Calculated properties

diamond cubic Si (Fd-3m), W on Si's site, charge -1, 1 unpaired electron, no free-carrier scattering, 1e20 defects/cm³ by r2SCAN + T-matrix and Boltzmann transport (remark: this method missed its lab check on dopants that give free carriers; leaves out scattering by the defect's spin or reorientation; sensitive to a small gap between the defect's levels) -> reduction in lattice thermal conductivity at 300 K 67 %, defect contribution to the thermal resistivity at 300 K 12 m K/kW
hydroxylated α-Al2O3(0001) surface bearing 15.3 bridging OH per nm², reaction O-H* + BMe3 → O-BMe2* + CH4 (first ligand exchange), 1.37 nm² cell by RPBE//r2SCAN+rVV10 (remark: r2SCAN+rVV10 missed its lab check on barriers) -> intrinsic activation energy (adsorbed state to transition state) 1.78 eV, energy of the transition state with respect to the infinitely separated reactants 2.10 eV, reverse barrier height measured from the adsorbed product state 2.60 eV, overall barrier for reaction and desorption, taken as the largest uphill energy difference from any earlier to any later state 2.10 eV
β-ZrF4(100) plus one ZrF4 formula unit, added Zr atom (originally bonded to 6 F) carrying 2 acnac (the surface has 2 F fewer; acnac = 4-iminopent-2-en-2-olate), 1.54 nm² cell by r2SCAN+rVV10 -> Zr Bader charge 2.72 e, combined Bader charge of the ligands -1.00 e, outward displacement of the Zr atom 0.42 Å, shortest bond length between the Zr atom and the surface 2.10 Å, number of bonds anchoring the zirconium atom to the surface that remain 3
vitreous GeSe2, one H2O molecule, at one cell's bottleneck, centred 2.38 Å from the nearest atom of the undisturbed glass, closest contact H to Se 2.55 Å by transition-state theory on r2SCAN+rVV10 (remark: not checked against measurements; a learned potential made the glass; may hold only below about 10^3 Pa; uncertain by an order of magnitude or more; a real film may be far more permeable) -> log10(P in mol/m/s/Pa) for the given cell, dilute-gas regime, 25 °C -16.2
β-Si3N4(0001) with NH2 and NH coverages of 6.0 and 6.0 nm⁻², band of the torsion of NH2 bonded to Hf (mixed with the wag of NH2 bonded to Hf; one mode per cell) at the reacting site before the step N-HfCl(NH2)2* + NH3 → N-Hf(NH2)3* + HCl (earlier: HfCl4 binds at N-H and loses Cl as HCl, then NH3 replaces the grafted group's Cl with NH2, releasing HCl (twice)), 1.5 nm² cell by rev-vdW-DF2 (remark: such values missed their lab check in r2SCAN+rVV10; less sure, as it couples to atoms that were held) -> harmonic vibrational frequency 470 cm^-1
vitreous Al3O3N, reaction Al-O + H2 → Al-H + H-O of one molecule with one Al-O bond, at one 1.74 Å bond picked for a low transition state, with the attacked Al bonded to 3 O and 1 N, and the leaving O to 3 Al at angles of 117° and 126° to the bond by r2SCAN+rVV10 (remark: this method missed its lab check on reaction energies; a learned potential made the glass; other bonds change too; the search is unsure in glasses with a metal; the attacked bond doesn't fully break) -> ΔGr (T = 25 °C, pi = 1 bar for every gas) 1.63 eV, ΔGr (T = 400 °C, pi = 1 bar for every gas) 2.14 eV, ΔGr (T = 900 °C, pi = 1 bar for every gas) 2.84 eV
GaN, Zn-vacancy pair (ZnGa–VN), charge +1, spin 1/2, about Cs symmetry, nucleus: Ga with 4 N at 1.93 to 1.99 Å, 6.24 Å from the atom with the most spin by DD-PBE0 on HSE06 geometries (remark: this charge is never the stable one; rough, as it's sensitive to the k-mesh; the isotropic part lacks core polarization) -> A_iso(⁶⁹Ga) 25.0 MHz, Ga-69 dipolar hyperfine constant A_dip (A∥ = A_iso + 2A_dip) 1.18 MHz
S at the Σ5 symmetric tilt GB in bcc W with boundary plane (310) and tilt axis [001], interstitial, 1.26 solute atoms per nm² by LAK + Landauer transport (remark: the same calculation in r2SCAN missed its lab check on pure metals' clean boundaries; may not be converged) -> solute-induced increase in specific grain boundary resistance 0.13 fΩ m², resistance–area product (RA) 1.42 fΩ m², mean reflection coefficient for electrons 52.0 %, G/A (Landauer) 0.3672 ×10¹⁵ S/m²
Cl/In0.5Ga0.5As(110) with 1.4 Cl atoms nm⁻² adsorbed on the originally clean surface, reaction Cl(g) → Cl(surface), 1.46 nm² cell by r2SCAN+rVV10 (remark: this method missed its lab check on metals; a rebuilt layer, which a real surface needn't reach; the alloy is an ordered stand-in) -> mean differential reaction energy over the range from zero to this coverage -3.10 eV
monoclinic HfO2 (P21/c), N on O's site next to Sn on Hf's site, charge +1, on the O site with 3 Hf at 2.04 to 2.14 Å by DFT-r2SCAN (remark: such values missed their lab check) -> initial-state O 1s BE shift vs. pristine bulk (one atom, 2.1 Å from defect center) 2.00 eV, initial-state O 1s BE shift vs. pristine bulk (one atom, 2.2 Å from defect center) 0.13 eV, initial-state O 1s BE shift vs. pristine bulk (one atom, 2.3 Å from defect center) 0.28 eV, initial-state O 1s BE shift vs. pristine bulk (one atom, 2.4 Å from defect center) -0.21 eV, initial-state O 1s BE shift vs. pristine bulk (one atom, 2.6 Å from defect center) 0.42 eV, initial-state O 1s BE shift vs. pristine bulk (one atom, 2.7 Å from defect center) 0.20 eV
interstitial H in amorphous In-W oxide (In:W = 14:1) by HISS (remark: a learned potential made the glass; not checked against measurements; single trapped electrons weren't searched, and may be lower in hybrids) -> sample-to-sample spread (1σ) in the +1/-1 transition level, with each charge at its most stable site and only the hydride form at charge -1 0.21 eV
Ge, Au at a substitutional site (AuGe), in its lowest form at each charge by DFT-HSE06 (remark: the spin is unsure) -> variation in defect formation energy with Fermi level at the top of the valence band, charge state -1, isotropic volume change of -1.5% 26 meV, variation in defect formation energy with Fermi level at the top of the valence band, charge state -1, isotropic volume change of +1.5% -28 meV, ΔEf at -2% biaxial strain in the (001) plane, lowest-energy defect orientation, q = -1, EF = E_VBM -222 meV, ΔEf at +2% biaxial strain in the (001) plane, lowest-energy defect orientation, q = -1, EF = E_VBM -490 meV, strain-induced shift in formation energy for the lowest-energy defect orientation, uniaxial stress along [110], -1% strain, q = -1, EF = E_VBM -108 meV, strain-induced shift in formation energy for the lowest-energy defect orientation, uniaxial stress along [110], +1% strain, q = -1, EF = E_VBM -121 meV
low quartz (SiO2), Zr-H pair (Zr_Si–H_i), net spin 1 μB at charge 0 and 0 μB at charge -1, in a metastable form at charge -1 by HSE06 + one-dimensional multiphonon theory (remark: one charge is never the lowest (negative U); one vibration describes it poorly; such values missed their lab check badly, and real capture can be far faster) -> direct multiphonon electron capture cross-section at 300 K, charge state 0 1.2e-15 cm², direct multiphonon electron capture cross-section at 150 K, charge state 0 2.2e-17 cm², direct multiphonon electron capture cross-section at 450 K, charge state 0 4.4e-15 cm², direct multiphonon electron capture coefficient at 300 K for the defect in charge state 0 2e-08 cm³/s, activation energy of the electron capture cross-section near 300 K, charge state 0 0.10 eV
Al_Hf in the TiN(001)/a-HfO2/TiN(001) stack, 3.2 Å from the electrode's outer plane at interface 1, in the amorphous HfO2, at a site bonded to 1 N + 5 O, 8.6×10¹³ per cm² by DFT-PBEsol (remark: one site in one model; the defect moves or rebonds away from this site; includes a wider rearrangement of the stack; only its sign was checked against measurements) -> shift in electron barrier height (positive if the EWF increases) 0.20 eV
regular Si-Si bond with added NH near the interface of SiO2 on Si0.5Ge0.5(001) strained to Si, 1.6 Å into the Si0.5Ge0.5 from interface 1 by HISS (remark: one site in one model; a lower structure may be missing; not checked against measurements) -> energy released on binding a free NH radical (positive if bound), charge 0 throughout 4.76 eV, NH binding energy (positive = bound), free-radical reference, Fermi level at the top of the Si0.5Ge0.5 valence band 4.76 eV, binding energy (positive if bound) relative to a free NH radical, Fermi level at mid-gap of Si0.5Ge0.5 4.76 eV, Eb (positive = bound) vs. free NH radical, EF = E_CBM of Si0.5Ge0.5 4.76 eV
InGaZnO4 (P2/m), Li-Li pair (LiZn–LiZn), Ga and Zn ordered in rows, charge -1, spin 1/2, about Cs symmetry, nucleus: Ga with 5 O at 1.88 to 2.12 Å, 1.89 Å from the atom with the most spin by DFT-HSE06 (remark: the isotropic part lacks core polarization) -> A_iso(⁶⁹Ga) -103 MHz, Ga-69 dipolar hyperfine constant A_dip (A∥ = A_iso + 2A_dip) -1.05 MHz
SiC (F-43m), in compression along [111], other stresses relaxed by DFT-r2SCAN -> strain energy at 0.8% compressive strain 1.2 meV atom⁻¹, strain energy at 2% compressive strain 7.6 meV atom⁻¹, strain energy at 4% compressive strain 31.0 meV atom⁻¹, strain energy at 6% compressive strain 71.4 meV atom⁻¹, strain energy at 8% compressive strain 129.6 meV atom⁻¹, strain energy at 10% compressive strain 206.6 meV atom⁻¹
the reaction Mo((CH3)3CN)2(N(CH3)2)2* → Mo((CH3)3CN)(N(CH3)2)2* + (CH3)3CN* on Si-terminated tetragonal MoSi2(112) precovered with 4.8 Cl per nm², 1.65 nm² cell by rev-vdW-DF2 (remark: this method missed its lab check on clean surfaces' barriers; the surface itself rearranges; the layer rearranges into a higher form than its reference, and a lower one may exist; only an estimate, as no saddle converged) -> reaction barrier measured from the adsorbed reactant 2.42 eV, transition-state energy referenced to the vapour-phase reactant 0.79 eV
wet-etch step in which water cleaves the Hf-O bond of Hf(OSiH3)2(OH)-OSiH3 (cluster model of Hf silicate), 3 further explicit waters, in pure water, hydrolysis by ωB97M-V/SMD//B3LYP-D4 (remark: this method missed its lab check; includes the metal's uptake of water; the metal may hold too few waters; forms with a further bridge, which can be much lower, were left out) -> E_elec(RC) rel. to isolated reactants -109.3 kJ mol⁻¹, electronic activation energy ΔE‡ for breaking the Hf–O bond, referenced to infinitely separated reactants -52.6 kJ mol⁻¹, E_elec(PC) rel. to isolated reactants -76.0 kJ mol⁻¹
Pt (Fm-3m), S on Pt's site at the 1/2⟨110⟩ 60° dislocation, Burgers vector 1/2⟨110⟩, line along ⟨110⟩, glide plane (111), one defect per 8.3 Å of line by DFT-PBEsol -> S nearest-neighbour distance at the dislocation core 2.26 Å, Loewdin partial charge of the sulfur atom at the dislocation core 0.03 e, distance from the dislocation core center to the most stable site 1.9 Å, percentage excess in Voronoi volume at its preferred site in the pristine core 7.7 %
F-43m GaSb host with aluminum incorporated at 3.12% of the gallium lattice positions (5.5×10²⁰ cm⁻³), periodic array of neutral dopants, at the undoped r2SCAN+rVV10 lattice, no spin-orbit coupling by TASK on r2SCAN geometries (remark: the same calculation in HSE06 missed its lab check) -> calculated ΔEg on doping (host-like band edges) 0.059 eV
cubic diamond (C), Mg-N pair (MgC–NC), in its lowest form at each charge by DFT-r2SCAN -> minimum principal component of the elastic dipole tensor, charge state +1, Fermi level at the valence band maximum (positive for expansion) 25.7 eV, intermediate principal double-force moment of the defect (elastic dipole, positive = expansive), charge +1, Fermi level at the top of the valence band 25.7 eV, most positive principal value of the elastic dipole tensor for charge state +1, Fermi level pinned at the VBM (positive for an expansive defect) 33.8 eV
surface step AlH3Cl* + NiCl* → AlH2Cl* + NiHCl* on the aluminum-terminated (10-11) face of Ni2Al3 by optB88-vdW//rev-vdW-DF2 (remark: this method puts whole depositions too far uphill) -> energy of reaction with all species adsorbed separately -0.10 eV
amorphous In-Ga-Zn oxide (In:Ga:Zn = 3:1:1), O atom (bonded to 3 In and 1 Zn at 1.89 to 2.32 Å), defect-free, quenched sample 6 by DFT-r2SCAN (remark: such values missed their lab check; a learned potential made the glass) -> ¹⁷O C_Q 1.79 MHz, ηQ 0.78
Si3N4/GaN system (polar GaN orientations), interstitial H (charge +1; 5.2 Å into the GaN from the interface at the N face (000-1) of GaN; nearest its centre are H at 0.0 Å, N at 1.0 Å and Ga at 1.9 Å) in a stack by PBEsol on HSE06 geometries (remark: atoms' shifts narrowly missed their lab check; one small model of the interface) -> initial-state contribution to the defect-induced N 1s binding-energy shift of an atom 2.9 Å from the defect's center 0.61 eV, initial-state contribution to the defect-induced N 1s binding-energy shift of an atom 3.0 Å from the defect's center 0.35 eV, initial-state contribution to the defect-induced N 1s binding-energy shift of an atom 3.1 Å from the defect's center 0.35 eV, defect-induced initial-state Ga 2p binding-energy shift averaged over 2 atoms 3.2 Å from the defect center 0.40 eV, initial-state contribution to the defect-induced N 1s binding-energy shift of an atom 3.2 Å from the defect's center 0.36 eV, initial-state contribution to the defect-induced N 1s binding-energy shift of an atom 3.3 Å from the defect's center 0.35 eV
indium zinc oxide (amorphous, 2 In per 1 Zn), In atom (bonded to 4 O and 1 H; to 5 O without the defect; 1.85 Å from the defect) at interstitial H (charge -1; as H on metal; nearest metals Zn at 1.8 Å, In at 1.9 Å, Zn at 2.3 Å, Zn at 2.9 Å and In at 3.5 Å) by HSE06 on r2SCAN geometries (remark: such values missed their lab check, which had only other elements; a learned potential made the glass; usually not the lowest form at this charge) -> C_Q(¹¹⁵In) 278 MHz
HfO2/SiO2 on Si(001), O atom (bonded to 1 Si at 1.56 Å and 1 Hf at 2.00 Å with an angle of 126°; 4.0 Å from the defect's centre; 0.1 Å into the amorphous HfO2 from the SiO2/HfO2 interface nearest the channel's upper face) at an O vacancy (charge 0; 3.5 Å into the amorphous HfO2 from the SiO2/HfO2 interface nearest the channel's upper face) in a stack by r2SCAN ΔSCF on HSE06 geometries (remark: atoms' shifts narrowly missed their lab check; one small model of the interface; includes this model's interface dipole) -> EB(O 1s) − mean EB(O 1s, interior of defect-free a-SiO2 on the upper channel face) -1.65 eV
bare Ir(111) substrate, ordered monolayer of the carboxylic acid C11H5F17O2 (R-COOH → RCOO* + ½ H2, R = 1H,1H,2H,2H-perfluorodecyl), 3.14 molecules per nm², 2 per cell by BEEF-vdW on rev-vdW-DF2 geometries (remark: not checked against measurements) -> work function of the unfunctionalized surface 5.72 eV
a-In–Ga–Zn–O with cation ratio In:Ga:Zn = 5:1:6, O atom (bonded to 3 In and 1 Zn at 2.03 to 2.21 Å), defect-free, quenched sample 5 by HSE06 on r2SCAN geometries (remark: such values missed their lab check; a learned potential made the glass) -> ¹⁷O C_Q -2.42 MHz
bare Mo(110), band of the Al-C stretch of CH3 bonded to Al (mixed with the rock of CH3 bonded to Al; one mode per cell) at the reacting site after the step AlMe2(OiPr) → AlMe(OiPr)* + Me*, 1.1 nm² cell by r2SCAN+rVV10 (remark: such values missed their lab check in r2SCAN+rVV10; the product may have lower forms) -> harmonic vibrational frequency 642 cm^-1
chlorine-on-oxygen substitutional defect in amorphous indium-gallium-zinc oxide (In:Ga:Zn molar ratio of 4:2:3), at an O site originally bonded to Ga at 1.82 Å, Zn at 1.97 Å, Zn at 2.02 Å, In at 2.26 Å by DFT-HSE06 (remark: a learned potential made the glass; not checked against measurements; one site in one model; includes a lasting rearrangement of the glass) -> Fermi level, counted upwards from the conduction band minimum, at which the ion takes two electrons and parts into a neutral O vacancy and a distant ion (charge +1) 0.28 eV
WC (P-6m2), Ge migration by the interstitial mechanism by DFT-r2SCAN -> Bader charge of Ge in the lowest-energy configuration -0.17 e, magnetic moment of Ge in the lowest-energy state 0 μ_B, relaxation volume Ω_rel of the lowest-energy state 15.4 Å3, nearest germanium-carbon separation in the lowest-energy state 1.99 Å, nearest germanium-tungsten separation in the lowest-energy state 2.28 Å